DFT results

AgPt (P4/mmm, no. 123) / DFT (PBE) (remark: doubtful: the cell and its end members may not have kept one structure) / energy of mixing from Ag and Pt in the Fm-3m structure 52.17 meV/atom